formula & space group & system & method & remark & surface energy [J/m²] \\
\hline
BaAg2GeS4 & I222 & (100) surface, 10.0 Å film & GGA-PBEsol & doubtful: a label or description may not fit the structure that was computed & 0.35 \\
L-Mg2NF & - & (110) facet, slab thickness = 7.4 Å & GGA-PBEsol & - & 2.22 \\
Mn2LaSiN & Cmcm, orthorhombic & (100) facet, slab thickness = 3.8 Å & r2SCAN+SOC & not the ground state; doubtful: it includes the strain energy of another functional's geometry & 1.55 \\
AgCsS3 & C2/c, monoclinic & (100) facet, slab thickness = 11.2 Å & SCAN+rVV10 & doubtful: it includes the strain energy of another functional's geometry & 0.58 \\
Ni3PtCr & C2/m, monoclinic & (100) facet, slab thickness = 6.3 Å & r²SCAN & - & 2.24 \\
Cu2NiBa & R3m, rhombohedral & (11-20) facet, slab thickness = 8.3 Å & HSE & doubtful: it includes the strain energy of another functional's geometry & 0.77 \\
Li2NaSb & Fm-3m, cubic & (110) facet, slab thickness = 12.0 Å & PET-MAD-S 1.6 (machine-learned potential) & - & 0.58 \\
InBiS3 & Pnma, orthorhombic & (001) facet, slab thickness = 19.5 Å & HISS & doubtful: it includes the strain energy of another functional's geometry & 0.10 \\
WTaTi & P3m1, trigonal & (11-20) facet, slab thickness = 9.0 Å & HSE & doubtful: it includes the strain energy of another functional's geometry & 2.68 \\
B5SbAs4 & R3m, rhombohedral & (11-20) facet, slab thickness = 5.2 Å & vdW-DF-C09 & doubtful: it includes the strain energy of another functional's geometry & 1.65 \\
NbSeI & F-43m & (110) surface, 9.4 Å film & r²SCAN & doubtful: the reference from which the result counts may be unsound & 0.69 \\
CuPd2Mg & Fm-3m, cubic & (110) facet, slab thickness = 4.3 Å & DFT-LDA & doubtful: it includes the strain energy of another functional's geometry & 1.74 \\
Sn3Y5 & I4/mcm, tetragonal & (101) facet, slab thickness = 8.1 Å & GGA-PBEsol & - & 1.07 \\
WIrRh & P21/m & (010) surface, 4.3 Å film & GGA-PBEsol & - & 2.73 \\
KIO2F2 & Pca21, orthorhombic & (100) facet, slab thickness = 12.4 Å & SevenNet-l3i5 (machine-learned potential) & - & 0.23 \\
CuCa2O2Cl2 & I4/mmm, tetragonal & (100) facet, slab thickness = 7.6 Å & r²SCAN & - & 0.82 \\